Calculated properties

[r2SCAN] ordered In0.8Ga0.2P0.4As0.6 (C2, no. 5): a-axis lattice constant = 13.23 Å, unit-cell edge length b = 5.938 Å, unit cell dimension c = 9.371 Å, crystal density = 5.190 g/cm³, avg. NN distance rNN = 2.497 Å, lattice angle β of the conventional cell = 134.8 °
[PBEsol] Al2CuPt2Ti (P2/m, no. 10), (1 1 0) surface plane, 3.8 Å thick (remark: doubtful): density of states N(E) averaged over approximately EF ± 0.2 eV = 0.830 states/eV per atom
[r2SCAN+SOC] NbTaTi (P3m1, no. 156), neutral antisite Ta on the Nb sublattice (Ta(Nb)), supercell of 27 atoms: density of states N(E) averaged over approximately EF ± 0.4 eV = 1.357 states/eV per atom
[r2SCAN] K2TiNbO6 (P4mm): spin polarisation of the electronic states near the Fermi level = -64.13 %, largest on-site spin moment = 0.350 μ_B
[PBEsol] ordered Cd0.5Hg0.5S0.5Te0.5 (Pm, no. 6), neutral missing Cd atom (v(Cd)) (next to 2 S and 2 Te), pure-element reservoirs, 24-atom supercell: energy of formation = 2.44 eV
[r2SCAN] Ta4SnC2P (P-6m2): density of states N(E) averaged over approximately EF ± 0.2 eV = 0.375 states/eV per atom
[PET-OMAD-S (machine-learned potential)] LuLa3Te2SeS (Pm, no. 6): polycrystalline shear wave velocity = 1.747 km/s, Debye temperature from elastic constants = 192.9 K
[r2SCAN] Pd3PtTe8 (P-3m1, no. 164), In substitutional on Pd (In(Pd)) (site 2 of 2), 1-in-9 replacement: a-axis lattice constant = 4.077 Å, unit cell dimension c = 21.48 Å, average bond length at the dopant site (6 nearest neighbors) = 2.938 Å, change in average atomic volume = 1.907 %
[r2SCAN] CuPt3Sc3Ge2 (P-62m, no. 189), (10-10) surface plane, 5.7 Å thick: vacuum work function = 3.88 eV
[HISS+SOC] HgGeSe (P21/m), (100) surface, 3.9 Å film: computed smallest direct gap = 1.919 eV
[HSE12s] GaIrCaBa (R3m, no. 160), neutral antisite Ca on the Ba sublattice (Ca(Ba)), supercell of 28 atoms: density of states N(E) averaged over approximately EF ± 0.4 eV = 0.675 states/eV per atom
[PBEsol] MoNb5Ti2 (I4/mmm, no. 139), (1 0 0) surface plane, 4.6 Å thick: computed band gap = 0.00 eV
[LDA] Ga3Se2S (P3m1), As substituting for Se (site 4 of 4), 1 in 12 (remark: doubtful: it includes the strain energy of another functional's geometry): substitution energy E_sub = 1.59 eV
[SCAN] ordered PbS0.25Se0.75 (C2/m, no. 12), (0 1 0) surface plane, 6.4 Å thick (remark: doubtful: it includes the strain energy of another functional's geometry): surface energy = 0.54 J m⁻²
[r2SCAN+rVV10] Ni2Si (P4/nmm, no. 129), (1 0 0) surface plane, 15.3 Å thick: density of states N(E) averaged over approximately EF ± 0.2 eV = 0.279 states/eV per atom
[r2SCAN] SrSeV2O8 (C2/m, no. 12) (remark: doubtful: two programs disagree under PBEsol): optical constant k at λ = 589 nm = 0.000, optical constant k at λ = 193 nm = 1.275
[SG4] SrLi2Se2 (P-3m1, no. 164): lowest optical phonon frequency at Γ (imaginary shown as negative) = 100.9 cm⁻¹, ⟨ε∞⟩ = 5.016, mean long-wavelength refractive index = 2.240, optical birefringence (extraordinary minus ordinary) = -0.003
[rMS-RPBEl] PuOF (P4/nmm), (100) surface, 9.8 Å film: net magnetic moment μ = 1.67 μB/atom
[MACE-MPA-0 (machine-learned potential)] ordered Cs0.5K0.5NaTe (P-3m1, no. 164): elastic constant C44 = 9.00 GPa, Poisson's ratio (Voigt–Reuss–Hill average) = 0.216, longitudinal acoustic velocity (polycrystalline average) = 2.775 km/s, polycrystalline shear wave velocity = 1.669 km/s, Debye temperature from elastic constants = 163.2 K
[GAM] Ag2BeGeSe4 (I-4, no. 82), S substitutional on Se (S(Se)), 1-in-16 replacement (remark: doubtful: it includes the strain energy of another functional's geometry): substitution energy E_sub = -0.19 eV
[HSE06+D3(BJ)] Pd3Se4 (C2/m, no. 12): computed band gap = 0.00 eV
[r2SCAN+SOC] Ga9Cu2Ca3 (Immm, no. 71), Si substitutional on Ga (Si(Ga)) (6-fold site), Si doping level: 2.78%: density of states N(E) averaged over approximately EF ± 0.4 eV = 0.264 states/eV per atom
[r2SCAN+D3(BJ)] InScSe3 (Cmc2_1, no. 36): a-axis lattice constant = 3.884 Å, unit-cell edge length b = 19.16 Å, unit cell dimension c = 6.856 Å, crystal density = 5.165 g/cm³, avg. NN distance rNN = 2.642 Å, mean In–neighbor distance (3 nearest neighbors) = 2.595 Å
[rVV10] SiN2 (Pa-3, no. 205): computed width of the largest electronic gap close to EF = 5.413 eV, computed energy of the lowest unoccupied state relative to the highest occupied state = 5.413 eV
[r2SCAN+D3(BJ)] ScTeS2 (P2_1/m, no. 11): mean S–neighbor distance (5 nearest neighbors) = 2.733 Å
[r2SCAN] CuAg3Ge2S6 (P1): formation energy per atom = -0.31 eV atom⁻¹
[r2SCAN] ordered In0.8Al0.2P0.8As0.2 (Imm2, no. 44), Ru substitutional on In (Ru(In)) (site 3 of 4), 1-in-20 replacement: computed width of the largest electronic gap close to EF = 0.399 eV, computed energy of the lowest unoccupied state relative to the highest occupied state = 0.210 eV
[mBEEF] Fe3As (P6_3/mmc, no. 194), (10-10) surface plane, 8.7 Å thick: vacuum work function = 4.57 eV
[PET-OMat-S (machine-learned potential)] CrHfP (Pnma, no. 62), (0 0 1) surface plane, 14.9 Å thick: surface energy = 2.11 J m⁻²
[DD-r2SCANH] Cd3K3OCl8 (P1, no. 1), middle impurity pair (remark: doubtful): computed width of the largest electronic gap close to EF = 4.361 eV
[HSE06] Sc3BiC (R-3m): computed band gap = 0.00 eV
[PBEsol] HgGeS (P3m1, no. 156), (11-20) surface plane, 8.9 Å thick: VBM depth below vacuum = 4.88 eV